DFT results

hydroxylated bixbyite In2O3(111) substrate with 3.4 × 10¹⁴ bridging OH groups/cm², surface In atom (bonded to 5 O, and to S of the adsorbate; 1.4 Å below the adsorbate-free surface's top heavy atom; one of 2 alike) beside the adsorbed product of the step OH* + H2S → SH* + H2O, adsorbed at an areal density of 0.56/nm² by HSE06 ΔSCF on r²SCAN+rVV10 geometries (remark: its lab check passed, but had no case like this; its calibration, in a metal, may not carry over; the product may have lower forms) => BE(In 3d5/2) relative to E_vac of the surface prior to adsorption (single-line experimental calibration) 448.46 eV
bare InAs(110), surface In atom (bonded to H and 3 As; 0.1 Å below the adsorbate-free surface's top heavy atom) beside the adsorbed product of the step H2 → H* + H* (H2 dissociates at a bond to H), coverage 0.64 per nm² by PBEsol ΔSCF on r²SCAN+rVV10 geometries (remark: its lab check passed, but had no case like this; its calibration, in a metal, may not carry over; the product may have lower forms) => BE(In 3d5/2) relative to E_vac of the surface prior to adsorption (single-line experimental calibration) 448.80 eV